* CoCu7 (P21/m), (010) surface, 3.7 Å film: r2SCAN (remark: doubtful: the result may have an error that comes from the set-up or the analysis) largest spin moment on one atom 2.079 μB
* ScPd6Ga2 (C2/m), (010) surface, 4.5 Å film: r2SCAN work function 4.46 eV
* AgBiOSe (P4/nmm): HSE06 volume 19.0 Å³ per atom
* triclinic Y₆SbP₂Se₃ (#2), As incorporated on the P sublattice, 1 in 6: r2SCAN substitution energy 0.20 eV